Calculated properties

Ga3 Ge1 La3(010) slab [Imm2], thickness t = 11.1 Å; HSE06; theoretical bandgap: 0.00 eV
Cu1 Ge1 Tb1 [P63mc]; HSE06; theoretical bandgap: 0.00 eV
Au6 Ba2 In3 Tl3 [Pm]; HISS; theoretical bandgap: 0.00 eV
Hf1 S5 Se3 Sn3 [Pm]; r2SCAN+rVV10+SOC; theoretical bandgap: 0.58 eV
B2 Fe2 Gd1 [I4/mmm]; TM; theoretical bandgap: 0.00 eV
hcp Ni [P63/mmc]; PBEsol+SOC; theoretical bandgap: 0.00 eV [expt.: Ni (phase not stated): band gap 0 eV (a metal, no gap)]
C1 F2 N2 Sr2(11-20) slab [P-3m1], thickness t = 4.0 Å; r2SCAN+D4; theoretical bandgap: 3.64 eV
In3 Sn1(111) slab [Pm-3m], thickness t = 13.6 Å; PBEsol; theoretical bandgap: 0.00 eV [expt.: bulk In3 Sn1 (I4/mmm): band gap 0 eV (a metal, no gap)]
La2 Mg1 N2 [I4/mmm]; HSE06; theoretical bandgap: 0.00 eV
N1 Ni1 Si1 Y1, (100) film, slab thickness of about 7 Å, surface indexed in the ordered cell; r2SCAN; theoretical bandgap: 0.00 eV
C1 N3 Zr4(11-20) slab [P-3m1], thickness t = 8.0 Å; HSE06; theoretical bandgap: 0.00 eV
Hf1 Nb1 Sn1 [I4/mmm]; HSE06; theoretical bandgap: 0.00 eV